According to r2SCAN, SrPt(BO3)2 [R-3, rhombohedral] (at 300 K) has a median v_g of heat-carrying phonons along the κ_max direction of 2.5 km s⁻¹ and a median relaxation time τ of the heat carriers in the direction of maximum thermal conductivity of 15 ps.
At the r²SCAN+rVV10 level, Cs2YbCl4 [I4/mmm] shows an average vibrational frequency of the cesium atoms of 51 cm-1, an average vibrational frequency of the ytterbium atoms of 92 cm-1 and an average vibrational frequency of the chlorine atoms of 132 cm-1.
At the r²SCAN+U level, Mg2NiO4 [Imma, orthorhombic] (at 600 K) shows a κ_L along a of 17 W/m·K, a κ_ph ∥ b of 12 W/m·K and a phonon thermal conductivity parallel to c of 12 W/m·K.
At the r²SCAN + spin-orbit coupling level, hole-type charge carriers in SrBiO3 [C2/m, monoclinic] (remark: The undoped crystal's own electrons and holes change the coefficient by 10 μV/K or more up to 10¹⁸ per cm³ at 600 K and up to 10¹⁹ at 900 K, and the second set's often at heavier doping and lower temperature too. Those values, of which some even have their sign reversed, hang on the gap, and on giving electrons and holes the same relaxation time. r2SCAN usually makes a gap too narrow. HSE06 gives these bands a gap of 0.97 eV) shows a largest ratio of power factor to scattering time at room temperature of 22 ×10¹⁰ W/(m K² s), a largest ratio of power factor to scattering time at 600 K of 44 ×10¹⁰ W/(m K² s) and a largest ratio of power factor to scattering time at 900 K of 60 ×10¹⁰ W/(m K² s).
According to r2SCAN, Zn4Te3Se [P-43m, cubic] has an average static dielectric constant of 10.2, an average polar phonon energy of 27 meV and a mean phonon energy of 17 meV.
At the r²SCAN+U level, Ca3Fe3SbSi2O14 [P321, trigonal] (remark: has imaginary modes) shows a most negative phonon frequency of -38 cm-1, a maximum phonon wavenumber of 1019 cm-1 and a frequency of the uppermost LO branch as q → 0 of 1010 cm-1.
According to HSE06 + spin-orbit coupling, hole-type charge carriers in BaSrMgBi2 [Cmc21, orthorhombic] has a peak thermoelectric power factor per relaxation time at room temperature for a thermopower magnitude of 100 μV/K or more of 2.2 ×10¹⁰ W/(m K² s).
According to HSE06 + spin-orbit coupling, electrons in CaPO3F·2H2O [P-1] has a S at carrier concentration 1e+18 cm⁻³ and T = 300 K of -410 μV/K, a S at carrier concentration 1e+19 cm⁻³ and T = 300 K of -219 μV/K and a S at carrier concentration 1e+20 cm⁻³ and T = 300 K of -71 μV/K.
According to r²SCAN + spin-orbit coupling, negative charge carriers (e⁻) in 1T-platinum diselenide [P-3m1, trigonal] (remark: The undoped crystal's own electrons and holes change the coefficient by 10 μV/K or more up to 10²⁰ per cm³ at 300 K, up to 10²⁰ at 600 K and up to 10²¹ at 900 K, and the second set's often at heavier doping and lower temperature too. Those values hang on the overlap, and on giving electrons and holes the same relaxation time. r2SCAN can close a real gap. HSE06 gives these bands no gap) has a S at carrier concentration 1e+18 cm⁻³ and T = 900 K of -81 μV/K, a S at carrier concentration 1e+19 cm⁻³ and T = 900 K of -83 μV/K, a S at carrier concentration 1e+20 cm⁻³ and T = 900 K of -105 μV/K and a S at carrier concentration 1e+21 cm⁻³ and T = 900 K of -146 μV/K.
According to r2SCAN, MgZn4O5 [P3m1, trigonal] (remark: without LO-TO splitting) has a top zone-centre optical mode of 646 cm-1.
At the r2SCAN level, CuAu-ordered GaAlN2 (at 600 K) shows a κ_L along a of 63 W/m·K, a κ_ph ∥ b of 63 W/m·K and a phonon thermal conductivity parallel to c of 45 W/m·K.
At the r2SCAN level, Sr4N2HBr [R-3m] (at 300 K) shows a phonon thermal conductivity (κ_ph) of 4.1 W/m·K, a phonon thermal conductivity of the isotopically pure crystal of 4.1 W/m·K, a polycrystalline lattice thermal conductivity (100 nm grain size) of 3.1 W/m·K, a lattice thermal diffusivity α_L of 2.5 mm²/s, a C_V of 1.64 MJ/(m³ K) and an anharmonic phonon linewidth as a percentage of phonon frequency (weighted by heat capacity) of 3.4.